Computed values

compound  symmetry  case  functional  remark  result
Mg$_{2}$ZrFeRh$_{4}$  P4/mmm, tetragonal  point defect $\mathrm{Li_{Mg}}$ (site 1 of 2), 1 in 8  PBEsol  -  substitutional energy 0.69 eV
Mg3Pt3Al2  P63/mcm  neutral Pt interstitial, 32-atom cell  r2SCAN  -  mean density of states in a window of roughly ±0.4 eV centred on E$_{F}$ 0.331 states/eV per atom
SiGe  Imm2, orthorhombic  neutral point defect $\mathrm{V_{Ge}}$ (next to 3 Ge and 1 Si), 32-atom cell, Ge-rich  SevenNet-0 (machine-learned potential)  -  E$_{form}$ 1.70 eV
K2HgCl4  C2/m  (010) surface, 6.2 Å film  PBEsol  -  E$_{vac}$ − E$_{VBM}$ 5.60 eV
Y$_{2}$IrNi$_{3}$  R$\bar{3}$m, rhombohedral  point defect $\mathrm{Au_{Ir}}$, 1 in 4  HSE06  doubtful: it includes the strain energy of another functional's geometry  substitutional energy 0.35 eV
Mg$_{2}$Pd$_{3}$Sb  P$\bar{3}$m1, trigonal  neutral point defect $\mathrm{Mg_{Sb}}$, 36-atom cell, from the pure elements  PET-OMat-S (machine-learned potential)  -  E$_{form}$ -0.49 eV
Cs$_{2}$U$_{2}$O$_{6}$BrCl  Pm, monoclinic  -  PBEsol  -  B$_{0}$ 24 GPa
Fe$_{4}$Ni  R$\bar{3}$m, rhombohedral  (10$\bar{1}$1) facet, 8.4 Å film  LDA  -  calculated bandgap 0.00 eV
Ca$_{3}$Rh$_{8}$In  Cm, monoclinic  neutral point defect $\mathrm{Ca_{Rh}}$ (site 4 of 4), 36-atom cell, from the pure elements  MACE-MPA-0 (machine-learned potential)  -  E$_{form}$ 0.83 eV
Sb$_{2}$S$_{2}$Te  R3m, rhombohedral  sheet, 2 layers  PBEsol+D3(BJ)-ATM  -  calculated bandgap 0.33 eV
Ru4IrRhCo8  Pm  -  r2SCAN  doubtful: it includes the strain energy of another functional's geometry  energy of mixing ΔE$_{mix}$ (reference states: Ru$_{2}$IrCo$_{4}$ and Ru$_{2}$RhCo$_{4}$, both in space group R3m) -1.828 meV/atom
MoCo$_{2}$  P6$_{3}$/mmc, hexagonal  (10$\bar{1}$0) facet, 8.0 Å film  MACE-MPA-0 (machine-learned potential)  -  E$_{surf}$ 2.53 J/m²
In$_{2}$GaAl$_{3}$P$_{6}$  P3m1, trigonal  point defect $\mathrm{Pb_{In}}$ (site 1 of 2), 1 in 6  MACE-MPA-0+D3(BJ) (machine-learned potential)  -  substitutional energy 1.33 eV
MgAgCl$_{3}$  R$\bar{3}$, rhombohedral  (11$\bar{2}$0) facet, 13.0 Å film  HSEsol  -  E$_{vac}$ − E$_{VBM}$ 7.98 eV
NbSn5  Pmma  neutral O interstitial, 24-atom cell  optPBE-vdW  -  mean density of states in a window of roughly ±0.4 eV centred on E$_{F}$ 0.471 states/eV per atom
Zr4CN3  P-1  B substituting for C, 1 in 4  PBEsol  -  substitutional energy 0.92 eV